Compound; System; Method; Remark; Result
the aqueous cleavage of the Si-Si bond of Si(SiH3)(OH)2-SiH3 (a cluster model of silicon) by two HF; 3 further explicit waters, etchant at 1 mol/L, its parts already together, an alternative to the lowest path found, associative path; PBE0-D3(BJ)/SMD//B3LYP-D4; this method missed its lab check; effective activation Gibbs energy at 25 °C (maximum rise above the lowest preceding minimum, reactants included) 81.1 kJ mol⁻¹
the aqueous cleavage of the Si-N bond of Si(NH2)F2-N(SiH3)2 (a cluster model of silicon nitride) by H3PO4; 3 further explicit waters, etchant at 1 mol/L, an alternative to the lowest path found, associative path; ωB97M-V/SMD//B3LYP-D4; "this method missed its lab check; ωB97M-V's Si-N barriers are far below those from measured etch rates"; effective activation Gibbs energy at 25 °C (maximum rise above the lowest preceding minimum, reactants included) 53.1 kJ mol⁻¹
Al–O bond cleavage in Al(OH)2(H2O)-OAl(OH)2(H2O) (a cluster model of Al2O3) by H2PO4⁻ in aqueous solution; 3 extra explicit H2O, [etchant] = 1 M, incoming ligand coordinates to the metal first; r²SCAN-D4/SMD//B3LYP-D4; "this method missed its lab check; the metal has fewer neighbors than in many solids, so may react far more easily than its film; the metal may hold too few waters; ωB97M-V's barriers on metals are below measured ones; forms with a further bridge, which can be much lower, were left out"; "effective activation Gibbs energy at 25 °C (maximum rise above the lowest preceding minimum, reactants included) 38.5 kJ mol⁻¹; decadic logarithm of the Eyring–Polanyi rate per bond in s⁻¹ at 25 °C with etchant at 1 mol dm⁻³ 6.0"
breaking of the silicon-silicon bond in Si(OH)3-SiH3 (a molecular model of silicon) by the OH⁻ ion in water; microsolvated by 6 extra waters, 1 mol/L etchant, associative route; ωB97M-V/SMD//B3LYP-D4; this method missed its lab check; "effective activation Gibbs energy at 25 °C (maximum rise above the lowest preceding minimum, reactants included) 55.3 kJ mol⁻¹; decadic logarithm of the Eyring–Polanyi rate per bond in s⁻¹ at 25 °C with etchant at 1 mol dm⁻³ 3.1; log k2 (Eyring, per bond, k2 in M⁻¹ s⁻¹, 25 °C, infinite dilution) 7.1"
aqueous cleavage of the Si-Si bond of SiH-Si at a corner of a ten-atom cage cut from silicon and capped with H, as on a (111) face (a cluster model of silicon) by water; pure water, 3 explicit water molecules added, via the associative pathway; PBE0-D3(BJ)/SMD//B3LYP-D4; this method missed its lab check; "effective activation Gibbs energy at 25 °C (maximum rise above the lowest preceding minimum, reactants included) 131.2 kJ mol⁻¹; common logarithm of the transition-state theory (TST) rate per bond per second in pure water at 25 °C -10.2"
aqueous oxidation of the Ge-H bond of GeH(GeH3)2-H (a cluster model of germanium) by H2O2 with F⁻; 3 extra waters included explicitly, relative to the preassociated etchant at 1 M, single-step oxidation path; r²SCAN-D4/SMD//B3LYP-D4; "this method missed its lab check; B3LYP-D4 and ωB97M-V disagree, so the saddle may be misplaced; ωB97M-V's barriers for Ge and SiGe are far above those from measured etch rates"; "effective activation Gibbs energy at 25 °C (maximum rise above the lowest preceding minimum, reactants included) 91.7 kJ mol⁻¹; log10 of the Eyring rate constant per bond (s⁻¹) at 25 °C and 1 M preassociated etchant -3.3"
the aqueous cleavage of the Si-N bond of Si(OH)3-NHCH3 (a cluster model of SiCN) by HF2⁻; 3 further explicit waters, etchant at 1 mol/L, associative path; ωB97M-V/C-PCM//B3LYP-D4; "this method missed its lab check; ωB97M-V's Si-N barriers are far below those from measured etch rates"; "effective activation Gibbs energy at 25 °C (maximum rise above the lowest preceding minimum, reactants included) 28.6 kJ mol⁻¹; decadic logarithm of the Eyring–Polanyi rate per bond in s⁻¹ at 25 °C with etchant at 1 mol dm⁻³ 7.8"
SiF3–CH3 + OH⁻(aq) (Si–C cleavage, low-k SiCOH cluster model); microsolvated by 3 extra waters, 1 mol/L etchant, associative route; ωB97M-V/C-PCM//B3LYP-D4; this method missed its lab check; "effective activation Gibbs energy at 25 °C (maximum rise above the lowest preceding minimum, reactants included) 135.6 kJ mol⁻¹; decadic logarithm of the Eyring–Polanyi rate per bond in s⁻¹ at 25 °C with etchant at 1 mol dm⁻³ -11.0"
Si–Ge bond cleavage in SiH2(OH)-GeH3 (a cluster model of SiGe) by HF in aqueous solution; microsolvated by 3 extra waters, 1 mol/L etchant, associative route; PBE0-D3(BJ)/SMD//B3LYP-D4; "this method missed its lab check; ωB97M-V's barriers for Ge and SiGe are far above those from measured etch rates"; "effective activation Gibbs energy at 25 °C (maximum rise above the lowest preceding minimum, reactants included) 64.7 kJ mol⁻¹; decadic logarithm of the Eyring–Polanyi rate per bond in s⁻¹ at 25 °C with etchant at 1 mol dm⁻³ 1.5"
the aqueous cleavage of the Si-C bond of Si(OH)3-C2H5 (a cluster model of a low-k film, as made or after a plasma) by OH⁻; 3 further explicit waters, etchant at 1 mol/L, associative path; r²SCAN-D4/SMD//B3LYP-D4; this method missed its lab check; "effective activation Gibbs energy at 25 °C (maximum rise above the lowest preceding minimum, reactants included) 134.7 kJ mol⁻¹; decadic logarithm of the Eyring–Polanyi rate per bond in s⁻¹ at 25 °C with etchant at 1 mol dm⁻³ -10.8"
rupture of the Si–O bond of Si(NH2)(OH)2-OSiH3 (a model cluster for silicon oxynitride) by a water molecule with the aid of H3PO4 in aqueous solution; microsolvated by 3 extra waters, 1 mol/L etchant, associative route; LC-ωPBE-D3(BJ)/SMD//B3LYP-D4; "this method missed its lab check; probably overstates the barrier, as another protonated group would leave first"; "Gibbs energy of activation at 25 °C taken as the largest increase from the reactants or any preceding minimum on or off the reaction path 60.4 kJ mol⁻¹; decadic logarithm of the Eyring–Polanyi rate per bond in s⁻¹ at 25 °C with etchant at 1 mol dm⁻³ 2.2"
aqueous cleavage of the Ge-O bond of GeH3-OH by H2O2 (keeping its O-O bond); 3 additional explicit H₂O, etchant at 1 mol L⁻¹, alternative pathway (associative) rather than the lowest found; DLPNO-CCSD(T)/CBS//B3LYP-D4 plus ωB97M-V/SMD solvation; "this method missed its lab check; rough, as a constrained structure stands in for a saddle"; effective activation Gibbs energy at 25 °C (maximum rise above the lowest preceding minimum, reactants included) 112.1 kJ mol⁻¹